DFT results

bare Mo(110), band of the antisymmetric Mo-C stretch of C bonded to Co, three Mo and O (mixed with the Co-C stretch of C bonded to Co, three Mo and O; the lower in wavenumber of 2 such; one mode per cell) at the reacting site after the step CoCp(CO)2 → Co(C5H5)(CO)* + CO*, 1.1 nm² cell / r2SCAN+rVV10 (remark: such values missed their lab check in r2SCAN+rVV10; the product may have lower forms) / harmonic wavenumber: 303 cm-1 / harmonic wavenumber with D in place of H: 300 cm-1